DFT results

TaRuCoZn (space group F-43m), neutral Ru vacancy, 32-atom cell | OFR2 | average DOS within approximately ±0.4 eV of the Fermi level: 0.357 states/eV per atom
Pt₉Ti₂Ge (space group P4/mmm) | GGA-PBEsol (remark: doubtful: the average over energy may be far from the value at the Fermi level itself, and can even change the other way) | average DOS within approximately ±0.4 eV of the Fermi level: 0.576 states/eV per atom
Cu₄PtTa (space group F4̄3m) | r²SCAN-L (remark: doubtful: the average over energy may be far from the value at the Fermi level itself, and can even change the other way) | average DOS within approximately ±0.4 eV of the Fermi level: 0.435 states/eV per atom
Ag₄HfSc (space group P4/mmm), point defect Ag_{Sc}⁰, cell size N_atoms = 24 | r²SCAN+rVV10 | average DOS within approximately ±0.4 eV of the Fermi level: 0.470 states/eV per atom
MoNbZr (space group Imma) | rev-vdW-DF2 | average DOS within approximately ±0.4 eV of the Fermi level: 1.074 states/eV per atom
IrCs₂ClBr₅ (space group I4mm), point defect V_{Br}⁰ (site 1 of 2), cell size N_atoms = 36 | DFT-LDA | average DOS within approximately ±0.4 eV of the Fermi level: 0.782 states/eV per atom | spin polarization near the Fermi level: -14.91 % | total magnetization of the cell: 2.648 μB | maximum spin magnetic moment on a single atom: 0.423 μB
CuCo₃LaC (space group P6/mmm), point defect Ge_{C}, 1-in-6 replacement | r²SCAN | average DOS within approximately ±0.4 eV of the Fermi level: 0.784 states/eV per atom
ordered HfTe₁.₇₅S₀.₂₅ (space group P3m1) | TM | average DOS within approximately ±0.4 eV of the Fermi level: 0.218 states/eV per atom